Task: estimate the r²SCAN + spin-orbit coupling result for CaAg2F8 in I422.
Answer: thermoelectric power of the undoped crystal parallel to the a axis at 900 K 475 uV/K and c-axis Seebeck coefficient αc (undoped, T = 900 K) -781 uV/K

Q: What does r²SCAN + spin-orbit coupling give for CuHg2BS4 in I-4 (remark: The undoped crystal's own electrons and holes change the coefficient by 10 μV/K or more up to 10¹⁹ per cm³ at 600 K and up to 10²⁰ at 900 K, and the second set's often at heavier doping and lower temperature too. Those values, of which some even have their sign reversed, hang on the gap, and on giving electrons and holes the same relaxation time. r2SCAN usually makes a gap too narrow. HSE06 gives these bands a gap of 1.27 eV)?
A: The thermoelectric power of the undoped crystal at 300 K is -577 uV/K, the thermoelectric power of the undoped crystal at 600 K is -275 uV/K and the thermoelectric power of the undoped crystal at 900 K is -195 uV/K.